Computed values

a-SiO2 (4.1 OH/nm²), reaction [C4H12NSi]* + Mo(C6H6)2 → [C4H12NSi]Mo(C6H6)* + C6H6 at a full inhibitor layer of bis(dimethylamino)dimethylsilane (bound by SiMe2(NMe2)2 + H* → SiC4H12N* + C2H7N; 2.1 per nm²), 1.45 nm² cell; r2SCAN+rVV10 (remark: not checked against measurements; a structure isn't fully relaxed; from a constrained structure, not a true saddle; one patch of a glass that a learned potential made; the slab has a lower form); ΔE_TS (vs. separated reactants) 1.10 eV
amorphous InGaZnO4 with 6.9 OH per nm², reaction O-H* + O-Hf(NEtMe)3* → (O)2Hf(NEtMe)2* + HNEtMe (later ligand exchange; following O-H* + Hf(NEtMe)4 → O-Hf(NEtMe)3* + HNEtMe; the grafted Hf is bonded to two O of the surface), 1.16 nm² cell; transition-state theory on r2SCAN+rVV10 (remark: this method missed its lab check on barriers; a higher saddle may lie on the way; may be largely strain; one patch of a glass that a learned potential made; the products lie above the transition state); common logarithm of the rate constant in s⁻¹ for going from the path's initial state over the barrier at 100 °C 9.7; common logarithm of the rate constant in s⁻¹ for going from the path's initial state over the barrier at 200 °C 10.3; common logarithm of the rate constant in s⁻¹ for going from the path's initial state over the barrier at 300 °C 10.7; common logarithm of the rate constant in s⁻¹ for going from the path's initial state over the barrier at 400 °C 11.0